Computed values

β-ZrF4(100) plus one ZrF4 formula unit, reaction Zr(acnac)* + 3 F* → ZrF3(acnac)(g) (acnac = 4-iminopent-2-en-2-olate) at the added Zr atom (originally bonded to 6 F), A = 1.54 nm² per surface cell by ωB97M-V//r2SCAN+rVV10 (remark: not checked against measurements) => desorption energy of the etch product 2.66 eV